DFT results

AlCrGeSe5 (P21/c) was studied in r2SCAN+rVV10, where its volume equals 27.4 Å³/atom. Within DFT-r2SCAN, YAuRu2O6 (Cm) is found to have a volume of 13.1 Å³/atom. Within r2SCAN+rVV10, ordered Bi2Te0.5S2.5 (P21/m) is found to have a formation energy of -0.40 eV/atom. Within DFT-r2SCAN, NaNiO2 (C2/c) is found to have a spin polarisation of a current along its best direction of 0.00 %, a largest altermagnetic splitting of 0.00 eV, a mean altermagnetic splitting of 0.000 eV and a lead of the best altermagnetic order over the best other of -0.6 meV per magnetic atom.